Calculated properties

When CsTiPS₅ (space group P1̄) is calculated with r2SCAN+rVV10, the average atomic basin volume of cesium from Bader analysis is 35.8 Å3, the average atomic basin volume of titanium from Bader analysis is 9.0 Å3, the average atomic basin volume of phosphorus from Bader analysis is 9.8 Å3 and the average atomic basin volume of sulfur from Bader analysis is 31.0 Å3.
When La₃Pt₂Si₄ (space group C2/m) is calculated with r2SCAN meta-GGA, the C_abs/V of a small sphere in water (400–700 nm) is 16 μm²/μm³ and the C_abs/V of a small sphere in water (700–1350 nm) is 6.9 μm²/μm³.
When MnNi₆Al₅ (space group Cmmm) is calculated with r2SCAN meta-GGA, the bulk resistivity times mean free path along the axis where the product is largest is 17.8 ×10⁻¹⁶ Ω m².
When LaCu2InSn (space group P4/nmm) is calculated with r2SCAN meta-GGA, the La 5d partial density of states at the Fermi level per eV per La atom is 0.74, the La 4f partial density of states at the Fermi level per eV per La atom is 0.084, the Cu 3d partial density of states at the Fermi level per eV per Cu atom is 0.11, the In 5s partial density of states at the Fermi level per eV per In atom is 0.038, the In 5p partial density of states at the Fermi level per eV per In atom is 0.38 and the Sn 5s partial density of states at the Fermi level per eV per Sn atom is 0.024.